Simulation summary

According to r2SCAN+SOC, the (010) surface of Sr3InAlSi2 (Imm2) (9.5 Å film) has a work function of 3.20 eV.

At the r²SCAN level, Zr substituting for Hf in a sheet of HfS2 (1 in 16) shows an ionization energy of 6.74 eV.

According to r²SCAN, Sb substituting for Ge (next to 3 Ge and 1 Si) in GeSi3 (Pm) (1 in 8) has a lattice constant a of 6.771 Å, a lattice constant b of 3.883 Å, a lattice constant c of 12.81 Å, a mean distance from the doped site to its 4 nearest neighbours of 2.590 Å and a change in volume per atom of 1.453 %.

According to HSE06, the (10-10) surface plane of Fe₅Sn (P-3m1, trigonal) (thickness t = 3.5 Å) has a work function of 3.57 eV.

At the GGA-PBEsol level, the (100) surface plane of Ba₃LaO₄ (I4/mmm, tetragonal) (thickness t = 5.4 Å) shows a work function of 2.39 eV.

At the GGA-PBEsol level, Ti substituting for Zr (next to 4 Au, 4 In and 4 Zr) in Zr3Au2In (P4/mmm) (1 in 12) shows a substitution energy of 0.41 eV.

At the GGA-PBEsol level, a P atom occupying an O lattice site (P_O) (next to 1 Ti) in K₂Ti₂O₅ (C2/m, monoclinic) (1 out of 20) shows a substitution energy of 5.90 eV.

At the HSE06 level, a neutral Ga-on-In antisite (Ga_In) in ordered In₀.₅Ga₀.₅BN₂ (I-42m, tetragonal) (72-atom supercell) shows a mean outward shift of the defect site's first shell of neighbours of -0.134 Å and a largest shift of a host atom of 0.134 Å.

At the MS1 level, HfRu₂Ge (Fm-3m, cubic) (remark: doubtful: the gap is so narrow that the bands may be crossed or inverted) shows a calculated band gap of 0.12 eV.

At the SOGGA level, a Co atom occupying a Mn lattice site (Co_Mn) in Nb₆MnAl (Pm-3, cubic) (1 out of 4) shows a substitution energy of -0.14 eV.

According to optB88-vdW, a Mg atom occupying a Ti lattice site (Mg_Ti) in Ruddlesden–Popper Sr₃Ti₂O₇ (1 out of 8) has a net spin moment of the cell of 2 μB and a largest spin moment on one atom of 0.294 μB.

According to GGA-PBEsol, BaSrF2 (R-3m) has a lowest optical phonon at the zone centre (negative if imaginary) of 72.10 cm⁻¹.